Calculated properties

## amorphous oxide of In and Zn in the atomic ratio 1:2, Zn atom (bonded to 4 O at 1.96 to 2.07 Å), defect-free, quenched sample 7
DFT (r2SCAN) results
remark: such values missed their lab check; a learned potential made the glass
⁶⁷Zn quadrupolar coupling constant C_Q: 42.9 MHz
asymmetry parameter of the nuclear quadrupole interaction: 0.41

## amorphous Ga-Zn oxide (Ga:Zn = 1:2), Zn atom (bonded to 4 O at 1.91 to 2.11 Å) (the higher in coupling of 2 such), defect-free, quenched sample 5
DFT (r2SCAN) results
remark: such values missed their lab check; a learned potential made the glass
⁶⁷Zn quadrupolar coupling constant C_Q: 19.3 MHz
asymmetry parameter of the nuclear quadrupole interaction: 0.49

## amorphous In-Ga-Zn-O (In:Ga:Zn = 3:1:1), Zn atom (bonded to 4 O at 1.95 to 2.00 Å), defect-free, quenched sample 6
DFT (r2SCAN) results
remark: such values missed their lab check; a learned potential made the glass
⁶⁷Zn quadrupolar coupling constant C_Q: -15.4 MHz
asymmetry parameter of the nuclear quadrupole interaction: 0.60

## amorphous In-Zn oxide (In:Zn = 1:5), Zn atom (bonded to 4 O; 3.89 Å from the defect) at an O vacancy with one H 2.2 Å away (charge -1; as H on metal; the missing O was bonded to 4 Zn; the metals nearest to the vacant site are Zn at 1.6 Å, Zn at 1.6 Å, Zn at 1.9 Å, Zn at 2.3 Å and Zn at 3.4 Å)
HSE06 on r2SCAN geometries results
remark: such values missed their lab check; a learned potential made the glass; it may ionize in a larger cell; metals trap two of the electrons, and in HSE06 such forms are almost never as stable as charge +1
⁶⁷Zn quadrupolar coupling constant C_Q: 17.8 MHz

## amorphous In-Ga-Zn-O (In:Ga:Zn = 2:1:1), Zn atom (bonded to 6 O; 2.72 Å from the defect) at interstitial H (charge +1; as a hydroxyl; nearest metals Zn at 2.5 Å, In at 2.6 Å, Zn at 2.7 Å, Ga at 2.9 Å and Zn at 2.9 Å)
LAK on r2SCAN geometries results
remark: such values missed their lab check; a learned potential made the glass; includes a lasting rearrangement of the glass
⁶⁷Zn quadrupolar coupling constant C_Q: -10.6 MHz

## amorphous oxide of Ga and Zn in the atomic ratio 1:5, Zn atom (bonded to 4 O; 3.85 Å from the defect) (the higher in coupling of 2 such) at an O vacancy (charge 0; the missing O was bonded to 4 Zn; nearest metals Zn at 1.3 Å, Zn at 1.7 Å, Zn at 1.8 Å, Zn at 2.9 Å and Zn at 3.5 Å)
LAK on r2SCAN geometries results
remark: such values missed their lab check; a learned potential made the glass
⁶⁷Zn quadrupolar coupling constant C_Q: 20.1 MHz

## amorphous oxide of In and Zn in the atomic ratio 5:1, Zn atom (bonded to 4 O; 2.38 Å from the defect) at interstitial H (charge +1; as a hydroxyl; nearest metals Zn at 2.4 Å, In at 2.7 Å, In at 2.8 Å, In at 3.0 Å and In at 3.5 Å)
DFT (r2SCAN) results
remark: such values missed their lab check; a learned potential made the glass; the sign means little, as η is near 1
⁶⁷Zn quadrupolar coupling constant C_Q: -16.2 MHz
asymmetry parameter of the nuclear quadrupole interaction: 0.95

## amorphous In-Ga-Zn-O (In:Ga:Zn = 1:3:6), Zn atom (bonded to 4 O; 3.50 Å from the defect) at an O vacancy (charge +2; the missing O was bonded to 1 Ga and 2 Zn; nearest metals Zn at 2.3 Å, Zn at 2.4 Å, Ga at 2.5 Å, Zn at 2.9 Å and Ga at 3.0 Å)
HSE06 on r2SCAN geometries results
remark: such values missed their lab check; a learned potential made the glass
⁶⁷Zn quadrupolar coupling constant C_Q: 27.9 MHz